First-principles data

antimony telluride [No. 166], neutral Sb-site vacancy, 35-atom host supercell, Te-rich regime
functional: PBE+D3(BJ)
remark: doubtful
energy of formation: 1.05 eV

NbS4W [No. 187], Ta at the Nb position, 1 out of 4
functional: PBE+D3(BJ)
length of lattice vector a: 3.224 Å
lattice parameter c: 12.00 Å
avg. dopant–NN distance (6 neighbors): 2.447 Å
per-atom volume change ΔV/V_0: 0.171 %

(0 1 0) Al2As3Ga surface [No. 44], film thickness 12.2 Å
functional: DFT (LDA)
conduction band minimum below the vacuum level: 4.33 eV

GeHf2SiTe8 [No. 8]
functional: r2SCANh
remark: doubtful: it includes the strain energy of another functional's geometry
HfGeTe4–HfSiTe4 mixing energy (Cmc21 endmembers as reference): 0.438 meV atom⁻¹

AlCrMo [No. 107], neutral Cr-site vacancy, periodic cell with 27 atoms
functional: DFT-PBE
remark: doubtful
DOS within ~0.4 eV of E_F: 0.747 states/eV per atom

(1 1 0) chalcopyrite silver gallium sulfide surface, film thickness 6.1 Å
functional: DFT-PBEsol
remark: doubtful: it includes the strain energy of another functional's geometry
surface formation energy: 0.43 J/m2

Ge3Si3N8 [C2], neutral Ge vacancy (site 2 of 2), 28-atom cell, from the pure elements
functional: DFT-PBE
remark: doubtful: it includes the strain energy of another functional's geometry
energy of formation: 7.92 eV

IrO2 [P42/mnm], (001) surface, 8.0 Å film
functional: DFT-PBE
work function φ: 5.07 eV

(0 0 1) cubic tantalum carbide surface, film thickness 4.5 Å
functional: DFT-r2SCAN
DOS within ~0.2 eV of E_F: 0.333 states/eV per atom

(10-10) C14 Laves phase BaMg2 surface, film thickness 5.6 Å
functional: DFT (LDA)
work function φ: 2.68 eV

MgO2Zn [No. 160], neutral interstitial O, periodic cell with 28 atoms
functional: HSEsol
theoretical largest spacing between adjacent energy levels near the Fermi level: 3.489 eV
theoretical energy separation between the highest filled and lowest empty states: 3.489 eV
experimental value: Mg0.5Zn0.5O (alloy): band gap = 4.5 eV (film, metastable solid solution)

VSSe [P63mc]
functional: PBE+D3(BJ)
DOS within ~0.4 eV of E_F: 0.644 states/eV per atom

CaF4Mg [No. 123]
functional: DFT-PBE
CaF2–MgF2 mixing energy (Fm-3m endmembers as reference): 43.95 meV atom⁻¹

HfO8Ti3 [No. 8]
functional: DFT-PBEsol
length of lattice vector a: 12.41 Å
b-axis length: 3.794 Å
lattice parameter c: 6.637 Å

(0 1 0) Ga5InP6 surface [No. 8], film thickness 17.5 Å
functional: HSE06@PBE
ionisation energy: 5.72 eV

(0 1 0) alumina surface [No. 58], film thickness 9.7 Å
functional: DFT-r2SCAN
conduction band minimum below the vacuum level: 4.07 eV
experimental value: Al2O3 (amorphous): electron affinity = 3 eV

Mo2S2SeTe [No. 8], two-dimensional crystal, number of layers: 1
functional: GLLB-SC
remark: doubtful
electron band mass: 0.71 m_0

(11-20) CdMgS2 surface [No. 160], film thickness 8.1 Å
functional: vdW-DF
remark: doubtful: it includes the strain energy of another functional's geometry
surface formation energy: 0.59 J/m2

H2KN [No. 138]
functional: DFT-r2SCAN
length of lattice vector a: 4.984 Å
lattice parameter c: 8.110 Å
crystal density: 1.817 g cm⁻³
avg. NN distance r_NN: 1.478 Å
shortest interatomic distance: 1.027 Å
experimental value: H2KN (P21/m): density = 1.64 g/cm³ (298 K)

(0 0 1) wolframite-type scandium tantalate surface [No. 13], film thickness 10.1 Å
functional: DFT-PBEsol
surface formation energy: 1.54 J/m2

C2Hf5N4V [No. 8], Ta at the Hf position (site 3 of 5), 1 out of 15
functional: DFT-r2SCAN
DOS within ~0.4 eV of E_F: 0.238 states/eV per atom
spin polarization P close to the Fermi level: -3.48 %
net spin magnetisation per cell: 3.416 Bohr magnetons
maximum spin magnetic moment on a single atom: 1.520 Bohr magnetons

(11-20) indium surface [No. 166], film thickness 9.0 Å
functional: DFT-PBE
surface formation energy: 0.35 J/m2
experimental value: In (I4/mmm): mean surface energy = 0.63 J/m² (generally measured just below melting point)

rutile CrO2 [P42/mnm], (100) surface, 4.4 Å film
functional: vdW-DF-cx
remark: doubtful: it includes the strain energy of another functional's geometry
surface formation energy: 1.39 J/m2

half-Heusler TiPtGe [F-43m]
functional: DFT-r2SCAN
average volume per atom: 17.5 Å³ per atom